Relaxed structures from a DFT study of the aqueous cleavage of the Si-O bond of Si(CH3)(OH)2-OSiH3 (a cluster model of a low-k organosilicate) by water; 2 further explicit waters

They can include metastable forms and fragments. Learned potentials proposed many of the starting structures.

The reactants' complex (1 C, 14 H, 6 O and 2 Si atoms, singlet), relaxed in B3LYP-D4 in a continuum of water:
23
pbc="F F F"
C 1.711 1.381 2.109
Si 0.427 0.567 1.073
O -0.658 1.684 0.561
O -0.285 -0.638 1.931
O 1.111 -0.11 -0.29
Si 2.245 -1.272 -0.628
O -2.437 -1.68 0.648
O -0.464 0.24 -2.662
O -2.591 0.52 -1.004
H 2.467 0.65 2.437
H 1.26 1.834 3.006
H 2.223 2.173 1.541
H -1.435 1.374 0.036
H 0.142 0.221 -1.893
H 3.486 -1.004 0.137
H 2.519 -1.211 -2.081
H 1.724 -2.612 -0.269
H -1.061 -1.093 1.509
H -2.225 -2.468 0.124
H -1.955 0.439 -1.76
H -0.215 1.035 -3.158
H -2.596 -0.966 -0.013
H -3.391 0.938 -1.355

The products' complex (1 C, 14 H, 6 O and 2 Si atoms, singlet), relaxed in B3LYP-D4 in a continuum of water:
23
pbc="F F F"
C -2.83 0.052 2.291
Si -1.618 0.155 0.91
O -1.793 -1.11 -0.171
O -1.827 1.577 0.117
O 1.821 0.014 -0.527
Si 3.472 0.028 -0.336
O 0.282 2.126 -1.509
O -0.092 -0.013 1.492
O 0.407 -1.899 -1.628
H -2.676 0.873 3.009
H -3.86 0.121 1.907
H -2.727 -0.904 2.829
H -2.591 -1.126 -0.722
H -1.119 1.834 -0.53
H 3.791 1.265 0.41
H 4.153 0.038 -1.654
H 3.919 -1.161 0.431
H 0.653 0.027 0.849
H 0.898 1.409 -1.235
H 0.671 -2.796 -1.37
H 1.377 -0.763 -0.991
H 0.114 1.966 -2.45
H -0.422 -1.715 -1.124

An intermediate (1 C, 14 H, 6 O and 2 Si atoms, singlet), relaxed in B3LYP-D4 in a continuum of water:
23
pbc="F F F"
C 0.532 -0.917 1.295
Si -0.871 -0.202 0.267
O -0.777 -1.541 -0.916
O -0.467 0.902 -1.021
O -1.074 1.242 1.326
Si -0.376 2.006 2.57
O 1.309 0.471 -2.672
O 1.4 -1.994 -2.26
O -2.504 -0.579 0.509
H 0.927 -1.865 0.903
H 0.193 -1.09 2.33
H 1.367 -0.198 1.351
H -1.485 -1.525 -1.577
H -0.452 1.821 -0.71
H 1.038 2.388 2.284
H -0.362 1.182 3.813
H -1.126 3.256 2.87
H 1.454 -0.568 -2.578
H 0.508 0.692 -1.974
H 0.993 0.651 -3.575
H 0.57 -1.922 -1.68
H 2.121 -2.26 -1.669
H -2.916 0.052 1.117

An intermediate (1 C, 14 H, 6 O and 2 Si atoms, singlet), relaxed in B3LYP-D4 in a continuum of water:
23
pbc="F F F"
C 0.051 -1.503 0.901
Si 0.244 -0.201 -0.42
O 0.622 1.363 0.05
O -0.533 -0.388 -1.891
O 1.815 -0.609 -0.987
Si 3.021 -1.685 -0.797
O -1.758 1.245 2.719
O -2.494 2.593 -1.404
O -1.724 0.441 0.106
H 0.895 -1.433 1.608
H 0.103 -2.502 0.435
H -0.883 -1.446 1.475
H 1.564 1.557 -0.074
H 0.08 -0.665 -2.587
H 4.111 -1.36 -1.751
H 2.562 -3.075 -1.063
H 3.577 -1.645 0.583
H -0.839 1.302 3.024
H -2.163 0.579 3.298
H -1.729 3.173 -1.549
H -2.749 2.304 -2.294
H -2.008 1.22 -0.434
H -1.765 0.735 1.05
